Simulation summary

Q: What does r2SCAN-D4/SMD//B3LYP-D4 give for the aqueous cleavage of the Ge-Si bond of GeH(SiH3)(OH)-SiH3 (a cluster model of SiGe) by F⁻ with NH4⁺ (3 further explicit waters, etchant at 1 mol/L, its parts already together, direct path with no adduct) (remark: this method missed its lab check; rough, as its top isn't a saddle; ωB97M-V's barriers for Ge and SiGe are far above those from measured etch rates)?
A: The activation free energy at 25 °C (largest rise from the reactants or any earlier minimum) is 135.9 kJ/mol and the per-bond log10 TST rate (rate in s⁻¹) for 1 M preassociated etchant at T = 25 °C is -11.0.

Q: What does LC-ωPBE-D3(BJ)/SMD//B3LYP-D4 give for the aqueous cleavage of the Si-Sb bond of SiH2(OH)-SbH2 (a cluster model of antimony-doped silicon) by F⁻ with NH4⁺ (3 additional explicit water molecules, 1 M preassociated etchant, associative pathway) (remark: this method missed its lab check; the vibrations don't confirm a saddle)?
A: The activation free energy at 25 °C (largest rise from the reactants or any earlier minimum) is 40.2 kJ/mol and the per-bond log10 TST rate (rate in s⁻¹) for 1 M preassociated etchant at T = 25 °C is 5.7.